| Crystal | Symmetry | System | Theory | Remark | Result |
|---|---|---|---|---|---|
| cubic Na₂PtH₆(110) slab | No. 225 | 5.1 Å film | HSE06@PBE | - | ionization energy 6.84 eV |
| tetragonal YNi₂Si₂(100) slab | No. 139 | 7.8 Å film | DFT-PBE | doubtful: it includes the strain energy of another functional's geometry | surface energy 1.82 J/m2 |
| α′-Ag₃In | No. 221 | substitutional Pb on the In site (Pb_In), 1 in 8 | DFT-PBE | - | density of states within about 0.4 eV of the Fermi level 0.324 states/eV per atom |
| Ga6TeS2Se3 | P321 | - | PBE+D3(BJ) | - | density 4.761 g/cm³; mean distance to the nearest neighbour 2.441 Å; lattice constant a 6.524 Å; lattice constant c 16.03 Å; mean distance from Te to its 3 nearest neighbours 2.655 Å; mean distance from S to its 3 nearest neighbours 2.373 Å |
| InGaSe2 | R3m | sheet, 4 layers | optB88-vdW | doubtful | ionization energy 5.74 eV |
| SnGe | F-43m | Al substituting for Sn, 1 in 16 | DFT-PBE | doubtful: it includes the strain energy of another functional's geometry | substitution energy -0.01 eV |
| monoclinic WMoO₆ | No. 6 | two-dimensional crystal, 2 layers | rev-vdW-DF2 | - | hole mass (harmonic mean over directions) 1.209 m_e |
| cubic Ba₂TiSnO₆ | No. 225 | - | DFT-PBEsol | - | volume 13.3 Å³/atom |
| cubic NaBiSe₂(001) slab | No. 227 | 15.1 Å film | DFT-PBE | - | theoretical smallest direct gap 1.584 eV |
| hexagonal ZrBeSi | No. 194 | substitutional Ge on the Si site (Ge_Si), 1 in 8 | WC | - | substitution energy 0.24 eV |
| PbCl2-type ThS₂(001) slab | - | 12.8 Å film | rSCAN | - | theoretical band gap 1.93 eV |
| NiWO4 | P2/c | - | DFT-PBE | - | shortest distance between two atoms 1.819 Å |